First-principles data

Crystal & System & Functional & Shortest Ag–Rh interatomic distance involving the solute [Å] & Bader charge of the Ag solute [e] & Voronoi cell volume of the Ag solute [Å3] \\
\hline
Ag at the Σ5 (001) twist boundary in face-centred cubic Rh & most stable site, solute coverage of 1 atom per 0.72 nm² & DFT (r2SCAN) & 2.78 & 0.07 & 16.0 \\